Formula, Symmetry, System, Functional, Density of states within about 0.4 eV of the Fermi energy [states/eV per atom]
Ni15SiAl16, Fm-3m, -, HSE06, 0.262
La2Pd6BSn, C2/m, "neutral Pd vacancy, 30-atom cell", HSE06, 0.409